Calculated properties

1. rhombohedral barium hafnium titanium oxide Ba₇HfTi₆O₂₁ (#146): DFT-r2SCAN bulk modulus 121 GPa
2. orthorhombic nickel iron oxide Ni₂FeO₄ (#65): DFT-r2SCAN bulk modulus 156 GPa
3. Ca6As2Se3 (C2/m): r²SCAN+rVV10 bulk modulus 39 GPa
4. orthorhombic tungsten molybdenum boride W₂MoB₆ (#63): DFT-r2SCAN bulk modulus 314 GPa
5. tetragonal CrGeAsO₆ (#102): r²SCAN+U bulk modulus 244 GPa
6. monoclinic lithium tungsten oxide LiWO₂ (#15): r²SCAN+U bulk modulus 100 GPa
7. Ag2BeSiO4 (I-4): DFT-r2SCAN bulk modulus 140 GPa
8. orthorhombic iridium gallium germanide Ir₂GaGe (#31): r²SCAN+rVV10 bulk modulus 186 GPa